Calculations on Cd substituting for In (site 2 of 2) in InGaSb2 (space group R3m) (1 in 8) with r2SCAN yield a substitution energy of 0.5 eV.